formula	case	theory	product bond length r(Sb–As) for the newly formed bond [angstrom]	product bond length r(C–Al) for the newly formed bond [angstrom]
clean AlAs(110)	reaction Sb(CH3)3(g) → Sb(CH3)2* + CH3* (dissociative adsorption; Sb(CH3)2 goes to the As atom and CH3 to the Al atom) at two bonded surface atoms (bare Al and bare As), 1.36 nm² cell	r2SCAN+rVV10	2.65	1.96